Crystal	Symmetry	Case	Theory	Remark	Result
model native oxide of Cu: Cu2O(100), bridging OH coverage 5.6 per nm²	-	reaction O-H* + MoCl5 → O-MoCl4* + HCl at a full inhibitor layer of butylphosphonic acid (bound by BuPO3H2 + OH* → PC4H10O3* + H2O; 5.6 per nm²), less one molecule per cell,, 1.43 nm² surface unit cell	optB88-vdW//r2SCAN+rVV10	not checked against measurements; a higher saddle may lie on the way; a surface atom is drawn up, over an unknown barrier; an unconfirmed saddle; the reference layer relaxed to a lower form	transition-state level, with the zero of energy at the separated reactants 0.05 eV; shift of the transition-state energy by the inhibitor, inhibited less uninhibited surface, each at its best site 1.77 eV
(2×2)-O_fcc/Ir(111) at θ_O = 0.25	-	Cl atom (bonded to Ir of the surface) of reacted TaCl5 (split into Cl4Ta (on Ir and O) and Cl (on Ir)), at a coverage of 0.98/nm²	r2SCAN on r2SCAN+rVV10 geometries	other products may be lower	Bader atomic charge q(Cl) in the electronic ground state -0.37 e; q_Bader(Cl) with the core hole (hole charge included) 0.07 e; core-hole-induced increase in the adsorbate's Bader electron count (overestimates CT) 0.64
slab model of the orthorhombic Pca21 HfO2 (011) surface (free-standing, 8 cation layers)	-	c as the polar axis, H⁺ adsorbed on the negative surface and O exchanged for N on the positive surface, 1 of each per cell of area 37 Å²	one-shot HSE06 on r2SCAN+rVV10 orbitals and geometries	not checked against measurements	E_surf (mean of both faces, relative to the crystal and free NH3 and H2O at 0 K) 1.80 J/m^2; E_form referenced to monoclinic P21/c bulk and free molecular NH3 and H2O at 0 K 593.8 meV per cation; bulk energy of the parent phase with respect to monoclinic P21/c bulk 71.9 meV per cation
HfO2 on Si(001) with an interfacial SiO2 layer	-	O atom (bonded to 2 Si at 1.59 to 1.65 Å with an angle of 136°; 2.7 Å from the defect's centre; 0.6 Å into the amorphous SiO2 from the SiO2/HfO2 interface nearest the channel's upper face) at an O vacancy (charge 0; 2.7 Å into the amorphous SiO2 from the SiO2/HfO2 interface nearest the channel's upper face) in a stack	r2SCAN ΔSCF on HSE06 geometries	atoms' shifts narrowly missed their lab check; one small model of the interface	ΔE_B(O 1s) relative to the same atom in the defect-free system -0.34 eV
H2O on amorphous Si3N4 with fluorine at 4.3 per nm² and NH at 4.3 per nm²	-	coverage 0.86 per nm², reacted: split into OH (on Si) and H (on N), 1 O-H bond opened	ωB97M-V//r2SCAN+rVV10	not checked against measurements; one small patch, and a learned potential made the glass; the surface is metastable, as it has a lower form; other products may be lower	energy change on reactive adsorption of the gas-phase molecule (negative if exothermic) -1.65 eV
Br on P's site in free-standing monolayer phosphorene	-	-	DFT-HSE06	not checked against measurements	formation energy when neutral (from solid Br and black P) 0.93 eV; formation energy when neutral (with P from the monolayer itself and the rest from the elements) 0.94 eV
bare Ru(0001) surface	-	reaction C3H8ClSi* + H2O → SiMe3Cl + OH* at a full inhibitor layer of chlorotrimethylsilane (bound by SiMe3Cl → SiC3H8Cl* + ½ H2; 1.9 per nm²), 1.57 nm² surface unit cell	r2SCAN+rVV10	this method missed its lab check on layers' densities and losses; a barrierless path may exist; other bonds change too; some of the layer's molecules broke further as it was packed; the reference surface relaxed to a lower form; the surface rearranged as it relaxed	largest E_a from a path minimum 0.69 eV
In3AlAs4	P-43m	Co on Al's site, an ordered alloy	r2SCAN+rVV10 with HSE06 band edges	this method missed its lab check	highest thermodynamically stable charge state 0.00 e; lowest stable charge state -1 e
fivefold site of ScF3(100)	-	reaction Sc(py)2* + 3 F* → Sc vacancy + ScF3(py)2(g) (py = pyridine) at a top Sc atom (originally bonded to 5 F), surface unit cell of 1.62 nm²	RPBE//r2SCAN+rVV10	not checked against measurements; a state may be metastable; the vacancy's form may be peculiar to r2SCAN+rVV10	etch product desorption energy 2.72 eV
pristine Mo(110)	-	Cl atom (in BCl2; bonded to B, and to 2 Mo of the surface) of the adsorbed product of the step BCl3 → BCl2* + Cl*, at a coverage of 0.89/nm²	PBEsol ΔSCF on r2SCAN+rVV10 geometries	its lab check passed, but had no case like this; the product may have lower forms	Cl 2p3/2 core-level binding energy (CLBE, Fermi-level reference, aligned to one measured peak) 199.94 eV
hydroxylated monoclinic ZrO2 (-111) facet with 4.5 μ-OH groups per nm²	-	C atom (in C6H18N3Zr; bonded to 3 H and N; one of 6 alike) of the adsorbed product of the step O-H* + Zr(NMe2)4 → O-Zr(NMe2)3* + HNMe2, at a coverage of 0.75/nm²	r2SCAN on r2SCAN+rVV10 geometries	the product may have lower forms	Bader atomic charge q(C) in the electronic ground state 0.34 e; q_Bader(C) with the core hole (hole charge included) -0.77 e; core-hole-induced increase in the adsorbate's Bader electron count (overestimates CT) 0.16; initial-state C 1s CLS range over like atoms (max − min) 0.33 eV
disordered RuO2/Ru(0001) with 3.8 OH nm⁻², a stand-in for ruthenium's native oxide	-	reaction O-H* + MoOCl4 → O-MoOCl3* + HCl, 1.57 nm² surface unit cell	r2SCAN+rVV10	its electronic state is in doubt; one patch of a glass that a learned potential made; other bonds change too	QTAIM charge of the reacting O atom at the transition state -0.99 e; QTAIM charge of the reacting H atom at the transition state 0.50 e; QTAIM charge of the reacting Mo atom at the transition state 2.34 e; QTAIM charge of the reacting Cl atom at the transition state -0.50 e
Rh(acac)(cod) adsorbed on Rh(111)	-	acac: acetylacetonate, cod: 1,5-cyclooctadiene	rev-vdW-DF2	-	adsorption-induced change in zero-point energy -0.08 eV; total net Bader charge summed over the adsorbate atoms -0.35 e; adsorbate-induced work function change, one adsorbate per 1.57 nm² -1.26 eV; highest harmonic vibrational frequency of the adsorbate 3028 1/cm
4H-SiC	-	vacancy–nitrogen complex (Vac(C)–N(C)), 4H polytype, charge 0, spin 1/2, on the hexagonal site of C and the quasi-cubic site of C, about Cs symmetry, nucleus: C with 4 Si at 1.87 to 2.01 Å, 3.43 Å from the atom with the most spin, mean of 2 alike	r2SCAN on HSE06 geometries	-	integrated spin magnetization in the atom's Voronoi volume 0.048 electrons
AlAs	-	tungsten substituting for aluminum	r2SCAN with HSE06 band edges	-	highest thermodynamically stable charge state 1 e
ZrN	Fm-3m	free-standing 0.23 nm thick (100) film, 1 atomic layer, 300 K, current along [011]	PBEsol on rescaled r2SCAN geometries	not checked against measurements; a slightly lower magnetic state may exist	ballistic conductance per unit width 4.59 G₀/nm; ballistic Landauer conductance per cross-sectional area G/A 1.56 ×10¹⁵ S/m²; (G_bal/A)/(G_bal/A)_bulk 1.36; conductivity normalised by its bulk value at the same constant τ 0.772
a-InGaZnO4 (6.9 OH/nm²)	-	Zn atom (bonded to 2 Cl, and to 2 O of the surface) of intact adsorbed ZnCl2, at a coverage of 0.86/nm²	PBEsol ΔSCF on r2SCAN+rVV10 geometries	not checked against measurements; one small patch, and a learned potential made the glass; the surface is metastable, as it has a lower form; a bond of the surface opens	shift in Zn 2p3/2 core ionisation energy relative to zinc attached to 2 Cl in ZnCl2 gas -3.76 eV
F-substituted AlN(0001) (3.0 NH2 replaced per nm², top Al initially 75% NH2-capped and 25% NH3-capped)	-	removal of one surface atom as AlF3(g), surface unit cell of 1.00 nm²	HSE06//r2SCAN+rVV10	not checked against measurements; an upper bound; the polar slab has an unscreened field	E_rem, lowest value among the sites found, any ligands sourced from the surface 8.05 eV
gas-phase electron–RhBr4 collision process yielding the RhBr3⁺ fragment ion, a neutral Br atom and 2 free electrons	-	-	r2SCAN-D4//ωB97X-D3(BJ)	not checked against measurements; a ground state's spin is unsure	minimum energy thermochemically required for the reaction at 0 K 10.95 eV
a-Al2O3 (7.2 OH/nm²)	-	MoCl5 adsorbed on a full inhibitor layer of butyltrihydroxysilane (bound by Si(nBu)(OH)3 + OH* → SiC4H11O3* + H2O; 3.6 per nm²), less one molecule per cell,, 1.11 nm² surface unit cell	rev-vdW-DF2//r2SCAN+rVV10	not checked against measurements; includes a rearrangement of the surface; one patch of a glass that a learned potential made; the reference layer relaxed to a lower form; the slab has a lower form	adsorption energy for molecular (undissociated) adsorption, negative if favourable -1.05 eV
hydroxylated (101) face of α-cristobalite (SiO2) bearing 4.9 Q³ silanols per nm²	-	etch step (*O)2SiF2 + HCOOH(g) → (*O)SiF2(OCHO) + *OH (HCOOH breaking the Si-O back bond; once the site has reacted with 1 HF), 1.63 nm² supercell	RPBE//r2SCAN+rVV10	not checked against measurements	ΔE_ads prior to reaction (< 0 when bound) -0.23 eV; reaction energy from separated reactants to product 0.78 eV; product energy relative to the separated reactants at the best site found 0.47 eV
surface reaction SiI* + H* → HI* + Si* on the Si-terminated tetragonal MoSi2(112) surface	-	-	optB88-vdW//rev-vdW-DF2	not checked against measurements; the surface itself rearranges	reaction energy at infinite separation of the adsorbed species 1.24 eV
W(110)/m-HfO2(010)/W(110) (+5.6 O/nm²)	-	model's 3 W atoms bonded to seven W and three O in the electrode in a stack	PBEsol on r2SCAN geometries	atoms' shifts narrowly missed their lab check; one small model of the interface	average initial-state shift of the tungsten 4f binding energy with respect to its mean value inside the electrode 0.71 eV; W 4f ΔBE (initial state, min) vs. the electrode-interior average 0.63 eV; maximum initial-state contribution to the W 4f binding-energy shift, measured from the mean line inside the electrode 0.77 eV
Si(100)-(2×1) with 0.5 ML OH and 0.5 ML H (one of each on every dimer, OH all on one side of the row)	-	band of the O-H stretch of OH bonded to Si (2 modes per cell) at the reacting site before the step O-H* + Hf(NEtMe)4 → O-Hf(NEtMe)3* + HNEtMe, 1.2 nm² supercell	DFT-PBEsol	not checked against measurements	surface-normal component of the infrared intensity per cell 36 km/mol